Simulation summary

We ran LDA on tetragonal HgPbS$_4$Zn$_2$ (space group I$\bar{4}$2m) (remark: doubtful: it includes the strain energy of another functional's geometry) and found that its mixing energy relative to PbHg$_3$S$_4$ and PbZn$_3$S$_4$ in the I$\bar{4}$2m structure is 5.579 meV atom⁻¹.